{"compound": "Cu4VCl7", "space_group": "F-43m", "method": "r2SCAN+U", "bulk modulus [GPa]": 45}